{"compound": "RuSn₂", "space_group": "No. 225", "method": "PBEsol+DMFT", "largest lasting moment of a d shell in the paramagnet [μB]": 0.122, "largest instantaneous moment of a d shell [μB]": 1.393, "mass enhancement of the quasiparticles": 1.122}
{"compound": "As₃LiO₈", "space_group": "No. 12", "system": "(001) plane strained biaxially by -1.5%", "method": "HSE06 hybrid DFT", "calculated smallest direct gap [eV]": 3.391}
{"compound": "Al₉CoMoRu", "space_group": "No. 146", "method": "PET-OMat-S (machine-learned potential)", "bulk modulus [GPa]": 132}
{"compound": "Ca3Al3Ge2NbO14", "space_group": "P321", "method": "DD-RSH-CAM", "calculated smallest direct gap [eV]": 7.483}